Simulation summary

At the r2SCAN-D4/SMD//B3LYP-D4 level, the aqueous cleavage of the Si-N bond of Si(NH2)2(OH)-NHSiH3 (a cluster model of silicon nitride) by HO2⁻ (keeping its O-O bond) (3 further explicit waters, etchant at 1 mol/L, associative path) (remark: this method missed its lab check; the change with temperature is unreliable; ωB97M-V's Si-N barriers are far below those from measured etch rates) shows a log10 of the Eyring rate constant per bond (s⁻¹) at 80 °C and 1 M etchant of 6.1.

At the r2SCAN-D4/SMD//B3LYP-D4 level, the aqueous oxidation of the Si-Si bond of SiH2-SiH2 in the ring SiH2(SiH2)3 (a cluster model of amorphous silicon) by H2O2 (oxidation in a single elementary step, 1 molar etchant, 3 more waters included explicitly) (remark: this method missed its lab check; the change with temperature is unreliable) shows a log10 of the Eyring rate constant per bond (s⁻¹) at 80 °C and 1 M etchant of 1.6.